Relaxed structures from a DFT study of these cases:
- an S vacancy with added F near the interface of h-BN on monolayer MoS2
- an S vacancy near the interface of h-BN on monolayer MoS2

They can include metastable forms and reference structures, such as a clean host or a free molecule. Learned potentials proposed many of the starting structures, and made any amorphous part.

A periodic cell (B126Mo26N126S51, charge -3, net moment 1 μB), relaxed in r2SCAN+rVV10:
329
Lattice="11.4384 0 0 0 19.8119 0 0 0 16.3476" pbc="T T T"
S 5.031 4.386 1.544
S 1.93 5.145 1.525
S 10.291 5.902 1.527
S 7.221 6.664 1.516
S 4.136 7.442 1.508
S 1.051 8.211 1.503
S 9.415 8.976 1.5
S 6.34 9.744 1.498
S 3.256 10.517 1.493
S 0.173 11.287 1.493
S 8.537 12.052 1.495
S 5.46 12.82 1.497
S 2.376 13.59 1.496
S 10.725 14.362 1.504
S 7.659 15.127 1.522
S 4.588 15.886 1.513
S 1.486 16.649 1.523
S 3.702 18.924 1.541
S 5.981 1.353 1.573
S 2.826 2.122 1.552
S 11.126 2.821 1.569
S 8.123 3.557 1.568
S 9.829 17.478 1.558
S 6.835 18.216 1.563
S 0.545 19.692 1.569
Mo 7.657 8.468 3.05
Mo 4.574 9.238 3.045
Mo 1.493 10.008 3.041
Mo 9.853 10.771 3.041
Mo 6.778 11.537 3.042
Mo 3.695 12.306 3.041
Mo 0.613 13.073 3.042
Mo 4.159 0.871 3.107
Mo 1.064 1.624 3.119
Mo 6.349 3.137 3.119
Mo 3.263 3.904 3.091
Mo 0.176 4.648 3.09
Mo 8.536 5.406 3.086
Mo 5.456 6.183 3.072
Mo 2.373 6.943 3.06
Mo 10.732 7.705 3.056
Mo 8.972 13.829 3.054
Mo 5.898 14.593 3.058
Mo 2.817 15.362 3.056
Mo 11.165 16.129 3.075
Mo 8.097 16.887 3.102
Mo 5.03 17.648 3.087
Mo 1.935 18.41 3.093
Mo 7.239 0.112 3.195
Mo 9.42 2.366 3.194
Mo 10.291 19.171 3.191
S 5.016 4.426 4.646
S 1.936 5.182 4.631
S 10.296 5.938 4.621
S 7.219 6.702 4.617
S 4.132 7.468 4.608
S 1.052 8.23 4.599
S 9.415 8.99 4.596
S 6.337 9.752 4.592
S 3.254 10.521 4.589
S 0.174 11.286 4.587
S 8.536 12.039 4.594
S 5.455 12.804 4.594
S 2.374 13.574 4.593
S 10.734 14.329 4.605
S 7.652 15.08 4.62
S 4.574 15.855 4.615
S 1.497 16.616 4.618
S 3.703 18.899 4.641
S 8.983 0.61 4.731
S 5.891 1.382 4.696
S 2.835 2.138 4.659
S 11.201 2.902 4.689
S 8.093 3.67 4.688
S 9.856 17.355 4.677
S 6.767 18.121 4.682
S 0.645 19.663 4.689
B 10.149 6.011 7.946
N 9.06 6.956 7.946
B 9.332 8.371 7.935
N 10.695 8.842 7.946
B 10.967 10.257 7.935
B 8.514 10.73 7.925
N 9.877 11.201 7.914
N 7.424 11.673 7.942
B 1.162 12.144 7.948
B 10.149 12.617 7.907
N 0.073 13.088 7.924
B 7.697 13.089 7.923
B 5.246 13.56 7.947
N 9.06 13.561 7.916
B 2.795 14.032 7.94
N 6.608 14.032 7.941
B 0.344 14.505 7.934
N 4.157 14.503 7.943
N 1.706 14.976 7.942
B 4.431 15.92 7.938
B 5.249 0.352 7.998
B 2.795 0.824 7.986
N 6.61 0.823 8.05
B 0.344 1.295 8.044
N 4.158 1.295 7.981
N 1.705 1.767 8.006
B 6.882 2.237 8.018
B 4.431 2.71 7.966
N 8.243 2.709 8.042
B 1.978 3.182 7.974
N 5.793 3.182 7.986
N 3.341 3.654 7.966
B 10.966 3.652 7.994
N 0.889 4.125 7.982
B 8.515 4.123 7.986
B 6.064 4.597 7.975
N 9.877 4.596 7.977
B 3.614 5.069 7.977
N 7.426 5.069 7.979
B 1.163 5.54 7.97
N 4.975 5.542 7.993
N 2.525 6.014 7.998
N 0.073 6.484 7.964
B 7.697 6.484 7.961
B 5.247 6.957 8.007
B 2.797 7.428 8.016
N 6.608 7.429 7.997
B 0.346 7.899 7.966
N 4.158 7.9 8.045
N 1.708 8.371 8.015
B 6.88 8.843 7.983
B 4.43 9.315 8.034
N 8.242 9.315 7.95
B 1.98 9.786 8.006
N 5.791 9.787 8.021
N 3.34 10.258 8.039
N 0.89 10.729 7.972
B 6.063 11.201 7.979
B 3.612 11.672 7.996
N 4.973 12.144 7.989
N 2.523 12.616 7.971
B 9.332 14.978 7.95
B 6.882 15.449 7.955
N 10.694 15.449 7.971
N 8.244 15.92 7.992
B 1.978 16.393 7.954
N 5.793 16.391 7.968
N 3.341 16.863 7.952
B 10.966 16.865 8.015
N 0.889 17.335 8.01
B 8.516 17.335 8.043
B 6.066 17.807 7.998
B 3.613 18.279 7.968
N 4.976 18.749 7.994
B 1.161 18.751 8.023
N 2.523 19.221 8
N 9.06 0.351 8.128
B 9.332 1.765 8.071
N 10.693 2.238 8.058
N 9.877 17.806 8.084
N 7.427 18.277 8.067
B 10.149 19.221 8.099
N 0.072 19.693 8.085
B 7.7 19.692 8.079
N 2.797 7.426 11.245
B 6.61 7.426 11.247
N 0.346 7.898 11.241
B 4.159 7.897 11.242
B 1.708 8.369 11.238
N 9.333 8.369 11.239
N 6.882 8.841 11.236
B 10.695 8.841 11.235
N 4.431 9.313 11.232
B 8.244 9.313 11.234
N 1.98 9.785 11.229
B 5.793 9.784 11.231
B 3.342 10.256 11.229
N 10.967 10.256 11.228
B 0.891 10.728 11.227
N 8.516 10.728 11.228
N 6.065 11.2 11.227
B 9.878 11.2 11.227
N 3.614 11.672 11.226
B 7.427 11.672 11.228
N 1.163 12.143 11.226
B 4.976 12.143 11.228
B 2.525 12.615 11.228
N 10.15 12.615 11.229
B 0.074 13.087 11.231
N 7.699 13.087 11.231
N 5.248 13.559 11.233
B 9.061 13.559 11.234
N 2.797 14.03 11.234
B 6.61 14.031 11.237
N 0.346 14.502 11.239
B 4.159 14.502 11.239
B 1.708 14.974 11.242
N 9.333 14.973 11.245
N 6.882 15.445 11.25
B 10.695 15.445 11.25
N 5.248 0.35 11.288
B 9.061 0.35 11.295
N 2.797 0.822 11.285
B 6.61 0.822 11.293
N 0.346 1.294 11.291
B 4.159 1.293 11.286
B 1.707 1.765 11.286
N 9.333 1.766 11.298
N 6.882 2.237 11.293
B 10.695 2.237 11.292
N 4.431 2.709 11.284
B 8.244 2.708 11.292
N 1.98 3.181 11.281
B 5.793 3.18 11.284
B 3.342 3.652 11.277
N 10.967 3.652 11.283
B 0.89 4.124 11.276
N 8.516 4.124 11.282
N 6.065 4.596 11.274
B 9.878 4.595 11.276
N 3.614 5.067 11.267
B 7.427 5.067 11.271
N 1.163 5.539 11.263
B 4.976 5.539 11.263
B 2.525 6.011 11.258
N 10.15 6.011 11.261
B 0.073 6.482 11.255
N 7.699 6.482 11.257
N 5.248 6.954 11.25
B 9.061 6.954 11.252
N 4.431 15.917 11.251
B 8.244 15.917 11.256
N 1.98 16.388 11.255
B 5.793 16.389 11.258
B 3.342 16.86 11.26
N 10.967 16.86 11.265
B 0.89 17.332 11.267
N 8.516 17.332 11.273
N 6.065 17.803 11.274
B 9.878 17.804 11.277
N 3.614 18.275 11.273
B 7.427 18.275 11.282
N 1.163 18.747 11.279
B 4.976 18.747 11.279
B 2.524 19.219 11.279
N 10.15 19.219 11.291
B 0.073 19.69 11.288
N 7.699 19.69 11.295
N 4.159 7.896 14.437
B 4.431 9.31 14.426
B 1.981 9.781 14.447
N 5.792 9.783 14.435
N 3.341 10.253 14.41
N 9.061 0.348 14.535
N 6.611 0.819 14.547
B 0.345 1.291 14.541
B 9.333 1.763 14.547
N 10.694 2.235 14.533
N 8.244 2.706 14.549
N 4.976 5.539 14.54
N 2.526 6.01 14.52
N 0.074 6.481 14.543
B 5.248 6.953 14.497
B 2.798 7.424 14.474
N 6.609 7.425 14.498
B 0.347 7.895 14.514
N 1.708 8.367 14.454
B 9.333 8.367 14.54
B 6.881 8.839 14.487
N 10.696 8.839 14.518
N 8.242 9.311 14.511
B 10.968 10.253 14.517
N 0.891 10.725 14.474
B 8.515 10.726 14.526
B 6.064 11.197 14.472
N 9.878 11.197 14.534
B 3.613 11.668 14.454
N 7.425 11.669 14.508
B 1.163 12.14 14.502
N 4.974 12.14 14.463
N 2.524 12.611 14.48
B 10.15 12.613 14.546
N 0.074 13.084 14.53
B 7.698 13.084 14.537
B 5.247 13.555 14.519
N 9.061 13.556 14.544
B 2.796 14.027 14.528
N 6.609 14.027 14.53
B 0.346 14.5 14.536
N 4.158 14.498 14.533
N 1.707 14.971 14.535
B 9.334 14.973 14.532
B 6.883 15.444 14.539
N 10.695 15.444 14.515
N 8.245 15.915 14.512
B 1.979 16.388 14.548
N 5.794 16.386 14.542
B 10.967 16.86 14.506
N 0.89 17.331 14.512
B 8.517 17.331 14.504
B 6.067 17.802 14.547
N 9.878 17.802 14.477
N 7.428 18.273 14.506
B 1.162 18.747 14.529
B 10.151 19.217 14.509
N 0.073 19.689 14.5
B 7.7 19.688 14.536
B 5.249 0.348 14.577
B 2.796 0.82 14.582
N 4.159 1.291 14.591
N 1.706 1.763 14.565
B 6.883 2.234 14.571
B 4.431 2.707 14.601
B 1.979 3.178 14.587
N 5.793 3.178 14.584
B 10.967 3.649 14.569
N 3.342 3.651 14.59
N 0.89 4.122 14.569
B 8.516 4.121 14.575
B 6.065 4.594 14.575
N 9.877 4.593 14.57
B 3.614 5.066 14.559
N 7.426 5.066 14.566
B 1.164 5.537 14.555
B 10.15 6.008 14.572
B 7.698 6.481 14.553
N 9.061 6.953 14.555
B 4.431 15.915 14.561
N 3.342 16.858 14.559
B 3.614 18.274 14.572
N 4.977 18.744 14.561
N 2.524 19.217 14.554

A periodic cell (B126Mo26N126S51, charge -2), relaxed in r2SCAN+rVV10:
329
Lattice="11.4384 0 0 0 19.8119 0 0 0 16.3476" pbc="T T T"
S 11.209 2.742 1.534
S 5.068 4.309 1.547
S 1.969 5.079 1.523
S 10.319 5.831 1.512
S 7.248 6.583 1.508
S 4.162 7.37 1.503
S 1.074 8.143 1.493
S 9.432 8.904 1.489
S 6.356 9.668 1.489
S 3.27 10.444 1.486
S 0.183 11.218 1.484
S 8.546 11.981 1.489
S 5.472 12.746 1.494
S 2.384 13.516 1.49
S 10.731 14.303 1.497
S 7.669 15.064 1.522
S 4.599 15.812 1.514
S 1.497 16.583 1.514
S 0.6 19.669 1.537
S 6.005 1.256 1.599
S 2.866 2.06 1.561
S 8.177 3.445 1.585
S 9.836 17.461 1.576
S 6.834 18.158 1.58
S 3.72 18.856 1.552
Mo 10.754 7.637 3.047
Mo 7.676 8.393 3.044
Mo 4.592 9.168 3.042
Mo 1.506 9.939 3.037
Mo 9.865 10.698 3.037
Mo 6.789 11.458 3.04
Mo 3.705 12.227 3.039
Mo 0.618 13.004 3.038
Mo 4.174 0.801 3.128
Mo 1.108 1.568 3.134
Mo 6.369 3.046 3.127
Mo 3.299 3.841 3.1
Mo 0.209 4.584 3.08
Mo 8.575 5.326 3.077
Mo 5.486 6.112 3.07
Mo 2.398 6.881 3.057
Mo 8.981 13.759 3.051
Mo 5.908 14.516 3.061
Mo 2.824 15.287 3.053
Mo 11.176 16.076 3.068
Mo 8.085 16.826 3.109
Mo 5.032 17.568 3.102
Mo 1.944 18.343 3.089
Mo 10.332 19.241 3.144
Mo 9.545 2.208 3.153
Mo 7.226 0.02 3.256
S 1.962 5.121 4.632
S 10.322 5.867 4.614
S 7.254 6.619 4.614
S 4.158 7.398 4.608
S 1.069 8.163 4.599
S 9.433 8.916 4.593
S 6.356 9.673 4.593
S 3.266 10.447 4.591
S 0.183 11.217 4.587
S 8.548 11.967 4.594
S 5.466 12.725 4.598
S 2.38 13.499 4.593
S 10.742 14.276 4.6
S 7.666 15.01 4.626
S 4.575 15.771 4.622
S 1.501 16.548 4.614
S 9.875 17.351 4.641
S 8.991 0.543 4.748
S 5.897 1.316 4.722
S 2.867 2.081 4.681
S 11.218 2.846 4.69
S 8.16 3.558 4.656
S 5.057 4.359 4.654
S 6.761 18.029 4.707
S 3.702 18.822 4.655
S 0.65 19.588 4.688
B 10.141 6.032 7.947
N 9.051 6.977 7.939
B 9.324 8.392 7.932
N 10.686 8.864 7.945
N 8.233 9.336 7.943
B 10.959 10.279 7.939
B 8.506 10.751 7.926
N 9.868 11.222 7.915
N 7.416 11.694 7.941
B 10.141 12.639 7.91
N 0.064 13.109 7.927
B 7.689 13.111 7.926
N 9.051 13.582 7.913
N 6.599 14.053 7.946
B 0.336 14.527 7.936
N 1.698 14.997 7.946
B 9.324 14.999 7.946
B 5.24 0.373 8.013
B 2.787 0.845 7.994
B 0.335 1.316 8.049
N 4.149 1.316 7.992
N 1.697 1.788 8.009
B 6.873 2.259 8.03
B 4.422 2.731 7.974
B 1.97 3.203 7.977
N 5.784 3.203 7.99
N 3.332 3.675 7.964
B 10.957 3.673 7.999
N 0.881 4.146 7.98
B 8.506 4.144 7.989
B 6.056 4.617 7.972
N 9.868 4.617 7.979
B 3.605 5.09 7.971
N 7.417 5.09 7.971
B 1.154 5.561 7.967
N 4.967 5.563 7.98
N 2.516 6.035 7.986
N 0.065 6.505 7.959
B 7.689 6.505 7.953
B 5.238 6.978 7.994
B 2.788 7.449 8.008
N 6.6 7.45 7.981
B 0.338 7.92 7.965
N 4.149 7.922 8.031
N 1.699 8.393 8.01
B 6.871 8.864 7.974
B 4.421 9.336 8.03
B 1.971 9.807 8.01
N 5.782 9.808 8.013
N 3.332 10.279 8.04
N 0.882 10.75 7.977
B 6.054 11.223 7.982
B 3.604 11.694 8.007
B 1.154 12.166 7.958
N 4.965 12.166 7.997
N 2.515 12.637 7.983
B 5.238 13.581 7.96
B 2.787 14.053 7.954
N 4.149 14.524 7.957
B 6.873 15.47 7.961
N 10.685 15.47 7.961
B 4.422 15.941 7.951
N 8.235 15.941 7.986
B 1.97 16.414 7.958
N 5.784 16.412 7.976
N 3.332 16.884 7.958
B 10.957 16.886 8.007
N 0.88 17.357 8.003
B 8.508 17.357 8.041
B 6.058 17.828 8.008
B 3.605 18.3 7.977
B 1.152 18.772 8.024
N 4.967 18.77 8.004
N 2.514 19.242 8.003
N 9.051 0.373 8.133
N 6.601 0.844 8.063
B 9.323 1.787 8.081
N 10.684 2.26 8.062
N 8.234 2.731 8.051
N 9.869 17.828 8.075
N 7.418 18.299 8.071
B 10.14 19.243 8.098
N 0.063 19.714 8.082
B 7.691 19.713 8.09
B 0.067 6.504 11.25
N 5.242 6.976 11.246
B 9.055 6.976 11.247
N 2.791 7.448 11.241
B 6.604 7.447 11.243
N 0.34 7.919 11.237
B 4.153 7.919 11.239
B 1.702 8.391 11.235
N 9.327 8.391 11.235
N 6.876 8.863 11.232
B 10.689 8.863 11.232
N 4.425 9.335 11.23
B 8.238 9.334 11.231
N 1.974 9.806 11.227
B 5.787 9.806 11.229
B 3.336 10.278 11.227
N 10.961 10.278 11.226
B 0.885 10.75 11.226
N 8.51 10.75 11.226
N 6.059 11.222 11.227
B 9.872 11.222 11.226
N 3.608 11.693 11.227
B 7.421 11.694 11.228
N 1.157 12.165 11.227
B 4.97 12.165 11.229
B 2.519 12.637 11.23
N 10.144 12.637 11.229
B 0.068 13.109 11.232
N 7.693 13.109 11.233
N 5.242 13.58 11.236
B 9.055 13.581 11.236
N 2.791 14.052 11.237
B 6.604 14.052 11.241
N 0.34 14.523 11.241
B 4.153 14.524 11.243
B 1.702 14.996 11.245
N 9.327 14.995 11.249
N 5.242 0.372 11.292
B 9.055 0.372 11.296
N 2.791 0.844 11.286
B 6.604 0.843 11.296
N 0.34 1.316 11.29
B 4.152 1.315 11.288
B 1.701 1.787 11.285
N 9.327 1.787 11.297
N 6.876 2.259 11.293
B 10.689 2.259 11.29
N 4.425 2.731 11.284
B 8.238 2.73 11.291
N 1.974 3.202 11.278
B 5.787 3.202 11.283
B 3.336 3.674 11.275
N 10.961 3.674 11.279
B 0.884 4.145 11.272
N 8.51 4.146 11.278
N 6.059 4.617 11.271
B 9.872 4.617 11.271
N 3.608 5.089 11.263
B 7.421 5.089 11.267
N 1.157 5.561 11.258
B 4.97 5.56 11.26
B 2.519 6.032 11.254
N 10.144 6.033 11.255
N 7.693 6.504 11.252
N 6.876 15.467 11.254
B 10.689 15.467 11.252
N 4.425 15.939 11.256
B 8.238 15.939 11.26
N 1.974 16.41 11.259
B 5.787 16.411 11.264
B 3.336 16.882 11.264
N 10.961 16.882 11.268
B 0.885 17.354 11.27
N 8.51 17.353 11.277
N 6.059 17.825 11.28
B 9.872 17.826 11.28
N 3.608 18.297 11.277
B 7.421 18.297 11.286
N 1.157 18.768 11.281
B 4.97 18.769 11.284
B 2.518 19.24 11.282
N 10.144 19.24 11.293
B 0.067 19.712 11.289
N 7.693 19.712 11.298
N 4.154 7.918 14.445
B 4.426 9.332 14.426
B 1.976 9.803 14.439
N 5.787 9.804 14.438
N 3.337 10.275 14.406
B 3.608 11.69 14.443
N 9.056 0.369 14.534
N 6.606 0.841 14.546
B 0.34 1.313 14.534
B 9.328 1.785 14.536
N 10.689 2.256 14.522
N 8.239 2.727 14.536
B 1.159 5.558 14.548
N 4.971 5.56 14.547
N 2.521 6.032 14.524
N 0.069 6.502 14.535
B 7.693 6.502 14.548
B 5.243 6.974 14.502
N 9.056 6.974 14.549
B 2.793 7.445 14.474
N 6.604 7.447 14.503
B 0.342 7.917 14.505
N 1.704 8.389 14.452
B 9.328 8.389 14.532
B 6.876 8.861 14.487
N 10.691 8.86 14.511
N 8.238 9.332 14.511
B 10.963 10.275 14.507
N 0.886 10.746 14.465
B 8.51 10.747 14.522
B 6.059 11.219 14.468
N 9.873 11.218 14.53
N 7.42 11.69 14.508
B 1.158 12.162 14.491
N 4.97 12.162 14.458
N 2.52 12.633 14.47
B 10.146 12.634 14.543
N 0.069 13.105 14.528
B 7.694 13.106 14.537
B 5.242 13.577 14.512
B 2.792 14.049 14.519
N 6.604 14.049 14.532
B 0.341 14.522 14.538
N 4.153 14.52 14.528
N 1.703 14.992 14.536
B 9.329 14.994 14.541
B 6.878 15.465 14.544
N 10.691 15.465 14.528
N 8.24 15.937 14.526
N 5.789 16.408 14.549
B 10.962 16.882 14.516
N 0.885 17.353 14.522
B 8.513 17.353 14.515
N 9.874 17.824 14.489
N 7.423 18.295 14.516
B 1.158 18.768 14.532
B 10.146 19.239 14.511
N 0.068 19.711 14.502
B 7.695 19.709 14.537
B 5.245 0.369 14.575
B 2.792 0.842 14.579
N 4.154 1.313 14.591
N 1.702 1.785 14.563
B 6.878 2.255 14.561
B 4.427 2.728 14.597
B 1.975 3.2 14.581
N 5.788 3.2 14.58
N 3.337 3.673 14.592
B 10.962 3.67 14.553
N 0.885 4.144 14.561
B 8.511 4.142 14.56
B 6.06 4.615 14.571
N 9.873 4.614 14.555
B 3.609 5.087 14.561
N 7.422 5.087 14.561
B 10.146 6.029 14.558
N 9.056 13.578 14.551
B 4.427 15.936 14.559
B 1.975 16.409 14.55
N 3.337 16.88 14.563
B 6.062 17.824 14.552
B 3.61 18.296 14.573
N 4.972 18.766 14.565
N 2.519 19.239 14.558

A periodic cell (B126Mo26N126S51), relaxed in r2SCAN+rVV10:
329
Lattice="11.4384 0 0 0 19.8119 0 0 0 16.3476" pbc="T T T"
S 2.981 2.046 1.549
S 5.21 4.309 1.548
S 2.11 5.077 1.527
S 10.472 5.846 1.518
S 7.399 6.6 1.518
S 4.318 7.37 1.514
S 1.235 8.143 1.506
S 9.592 8.911 1.502
S 6.519 9.673 1.502
S 3.439 10.441 1.498
S 0.353 11.211 1.496
S 8.715 11.979 1.5
S 5.642 12.743 1.5
S 2.557 13.505 1.496
S 10.907 14.281 1.502
S 7.841 15.057 1.523
S 4.766 15.804 1.507
S 1.668 16.56 1.508
S 10.005 17.394 1.549
S 3.866 18.842 1.523
S 6.146 1.283 1.567
S 11.301 2.753 1.562
S 8.295 3.491 1.562
S 7.01 18.134 1.554
S 0.716 19.616 1.557
Mo 3.877 12.227 3.05
Mo 0.793 12.996 3.049
Mo 4.322 0.785 3.094
Mo 1.21 1.541 3.117
Mo 6.537 3.049 3.121
Mo 3.433 3.824 3.092
Mo 0.345 4.581 3.084
Mo 8.722 5.338 3.08
Mo 5.64 6.109 3.078
Mo 2.552 6.873 3.068
Mo 10.912 7.641 3.061
Mo 7.836 8.4 3.059
Mo 4.756 9.166 3.057
Mo 1.675 9.936 3.052
Mo 10.033 10.7 3.052
Mo 6.957 11.462 3.053
Mo 9.155 13.759 3.059
Mo 6.077 14.522 3.061
Mo 2.997 15.283 3.054
Mo 11.349 16.055 3.067
Mo 8.28 16.832 3.102
Mo 5.199 17.576 3.075
Mo 2.1 18.326 3.077
Mo 10.434 19.12 3.15
Mo 7.444 0.046 3.154
Mo 9.583 2.255 3.155
S 5.196 4.342 4.648
S 2.108 5.103 4.635
S 10.475 5.87 4.626
S 7.403 6.626 4.625
S 4.315 7.391 4.62
S 1.232 8.159 4.613
S 9.594 8.921 4.61
S 6.518 9.68 4.609
S 3.436 10.447 4.606
S 0.354 11.214 4.604
S 8.716 11.972 4.608
S 5.636 12.734 4.608
S 2.556 13.5 4.604
S 10.916 14.262 4.611
S 7.834 15.018 4.625
S 4.753 15.786 4.616
S 1.675 16.539 4.617
S 3.865 18.819 4.633
S 9.154 0.532 4.721
S 6.077 1.274 4.68
S 2.996 2.051 4.652
S 11.335 2.825 4.675
S 8.301 3.577 4.675
S 10.05 17.314 4.663
S 6.941 18.082 4.668
S 0.782 19.566 4.672
N 3.289 3.675 7.95
N 9.008 6.977 7.948
B 9.281 8.392 7.948
N 8.19 9.336 7.939
B 8.463 10.751 7.926
N 9.825 11.222 7.927
N 7.373 11.694 7.922
B 10.098 12.638 7.923
N 0.021 13.109 7.94
B 7.646 13.11 7.918
B 5.194 13.581 7.947
N 9.008 13.582 7.912
N 6.556 14.054 7.93
B 0.292 14.525 7.944
N 4.105 14.525 7.944
N 1.654 14.997 7.942
B 5.196 0.373 8.016
B 2.744 0.845 7.974
B 0.291 1.316 8.02
N 4.106 1.316 7.977
N 1.653 1.788 7.974
B 6.829 2.259 8.034
N 10.64 2.26 8.035
B 4.378 2.731 7.969
N 8.19 2.731 8.044
B 1.926 3.203 7.961
N 5.74 3.202 7.987
B 10.914 3.674 7.992
N 0.837 4.147 7.966
B 8.463 4.146 7.995
B 6.012 4.618 7.974
N 9.824 4.618 7.979
B 3.561 5.091 7.97
N 7.374 5.09 7.969
B 1.11 5.562 7.976
N 4.923 5.563 7.974
N 2.472 6.035 7.989
B 10.098 6.033 7.963
N 0.021 6.506 7.976
B 7.646 6.506 7.957
B 5.194 6.978 7.991
B 2.744 7.45 8.02
N 6.556 7.45 7.97
B 0.294 7.921 7.994
N 4.106 7.922 8.027
N 1.655 8.393 8.031
B 6.828 8.865 7.966
N 10.643 8.864 7.97
B 4.377 9.336 8.025
B 1.927 9.807 8.03
N 5.739 9.808 7.993
N 3.288 10.279 8.04
B 10.915 10.279 7.966
N 0.838 10.75 8.001
B 6.011 11.223 7.963
B 3.56 11.694 8.003
B 1.11 12.165 7.976
N 4.921 12.166 7.974
N 2.471 12.637 7.984
B 2.743 14.052 7.953
B 9.28 14.998 7.95
B 6.83 15.469 7.962
N 10.642 15.47 7.959
B 4.378 15.94 7.951
N 8.191 15.941 7.985
B 1.926 16.412 7.953
N 5.74 16.412 7.975
N 3.289 16.884 7.95
B 10.913 16.885 8.001
N 0.837 17.356 7.984
B 8.463 17.356 8.043
B 6.013 17.827 8.018
B 3.562 18.299 7.973
B 1.109 18.771 8.001
N 4.924 18.77 8.005
N 2.471 19.242 7.976
N 0.019 19.714 8.044
N 9.007 0.373 8.11
N 6.557 0.844 8.061
B 9.279 1.787 8.069
N 9.825 17.827 8.059
N 7.374 18.298 8.07
B 10.096 19.242 8.078
B 7.646 19.713 8.089
N 2.743 7.449 11.248
B 6.556 7.449 11.25
N 0.291 7.921 11.245
B 4.105 7.921 11.245
B 1.653 8.393 11.242
N 9.279 8.393 11.243
N 6.828 8.864 11.24
B 10.641 8.864 11.24
N 4.377 9.336 11.238
B 8.19 9.336 11.239
N 1.926 9.808 11.235
B 5.738 9.808 11.236
B 3.288 10.28 11.234
N 10.913 10.28 11.234
B 0.836 10.751 11.233
N 8.462 10.751 11.233
N 6.011 11.223 11.233
B 9.824 11.223 11.233
N 3.56 11.695 11.232
B 7.372 11.695 11.234
N 1.109 12.167 11.232
B 4.921 12.167 11.233
B 2.47 12.638 11.233
N 10.096 12.638 11.234
B 0.019 13.11 11.235
N 7.645 13.11 11.236
N 5.194 13.582 11.236
B 9.007 13.582 11.239
N 2.743 14.054 11.237
B 6.556 14.053 11.24
N 0.292 14.525 11.242
B 4.104 14.525 11.241
B 1.654 14.997 11.244
N 9.279 14.996 11.248
N 5.194 0.374 11.282
B 9.007 0.374 11.29
N 2.743 0.845 11.279
B 6.556 0.845 11.287
N 0.292 1.317 11.286
B 4.104 1.317 11.28
B 1.653 1.789 11.281
N 9.279 1.789 11.293
N 6.828 2.261 11.287
B 10.641 2.26 11.287
N 4.377 2.732 11.278
B 8.19 2.732 11.287
N 1.926 3.204 11.277
B 5.739 3.204 11.279
B 3.288 3.676 11.273
N 10.913 3.676 11.28
B 0.836 4.147 11.273
N 8.462 4.147 11.278
N 6.011 4.619 11.271
B 9.824 4.619 11.274
N 3.56 5.091 11.265
B 7.373 5.091 11.269
N 1.109 5.562 11.263
B 4.922 5.562 11.262
B 2.47 6.034 11.258
N 10.096 6.034 11.261
B 0.019 6.506 11.256
N 7.645 6.506 11.257
N 5.194 6.977 11.252
B 9.007 6.978 11.254
N 6.828 15.468 11.25
B 10.641 15.468 11.251
N 4.377 15.94 11.25
B 8.19 15.94 11.257
N 1.926 16.412 11.254
B 5.739 16.412 11.257
B 3.288 16.884 11.258
N 10.913 16.883 11.264
B 0.837 17.355 11.265
N 8.462 17.355 11.271
N 6.011 17.827 11.27
B 9.824 17.827 11.275
N 3.56 18.299 11.268
B 7.373 18.299 11.278
N 1.109 18.77 11.275
B 4.921 18.77 11.274
B 2.47 19.242 11.275
N 10.096 19.242 11.287
B 0.019 19.714 11.284
N 7.645 19.714 11.289
N 1.652 8.392 14.45
B 4.374 9.335 14.449
B 1.924 9.806 14.437
N 3.285 10.278 14.423
B 5.192 0.372 14.546
N 9.004 0.372 14.535
N 6.554 0.843 14.523
B 9.276 1.788 14.539
B 6.826 2.259 14.543
N 10.637 2.259 14.547
N 8.187 2.73 14.537
B 1.107 5.562 14.55
N 2.469 6.035 14.53
N 0.018 6.505 14.534
B 5.191 6.978 14.515
B 2.741 7.449 14.477
N 6.553 7.449 14.528
B 0.291 7.92 14.494
N 4.102 7.921 14.464
B 9.277 8.392 14.535
B 6.825 8.864 14.514
N 10.64 8.863 14.505
N 8.187 9.335 14.534
N 5.735 9.807 14.477
B 10.912 10.278 14.499
N 0.835 10.749 14.459
B 8.46 10.75 14.54
B 6.008 11.222 14.501
N 9.822 11.221 14.536
B 3.557 11.693 14.458
N 7.369 11.693 14.542
B 1.107 12.164 14.486
N 4.918 12.165 14.488
N 2.468 12.636 14.478
B 10.094 12.636 14.543
N 0.018 13.108 14.527
B 5.191 13.579 14.524
B 2.74 14.051 14.519
N 6.553 14.052 14.546
B 0.289 14.523 14.536
N 4.102 14.523 14.532
N 1.651 14.995 14.54
B 9.277 14.996 14.539
B 6.826 15.468 14.532
N 10.639 15.468 14.534
B 4.375 15.938 14.543
N 8.188 15.94 14.52
B 1.923 16.411 14.549
N 5.737 16.411 14.528
B 10.91 16.883 14.52
N 0.834 17.355 14.537
B 8.46 17.355 14.499
B 6.01 17.826 14.517
N 9.822 17.826 14.496
N 7.371 18.297 14.493
B 1.106 18.77 14.544
N 4.92 18.769 14.538
B 10.094 19.241 14.517
N 0.016 19.713 14.529
B 7.643 19.712 14.514
B 2.74 0.844 14.581
B 0.288 1.316 14.555
N 4.103 1.315 14.581
N 1.65 1.788 14.587
B 4.375 2.731 14.586
B 1.923 3.203 14.592
N 5.737 3.202 14.57
N 3.285 3.675 14.597
B 10.91 3.674 14.566
N 0.834 4.147 14.581
B 8.459 4.146 14.558
B 6.008 4.618 14.567
N 9.821 4.618 14.567
B 3.558 5.091 14.563
N 7.37 5.09 14.566
N 4.919 5.563 14.554
B 10.094 6.034 14.556
B 7.642 6.506 14.555
N 9.005 6.977 14.556
B 7.643 13.109 14.552
N 9.005 13.581 14.56
N 3.286 16.882 14.556
B 3.558 18.297 14.557
N 2.468 19.241 14.567
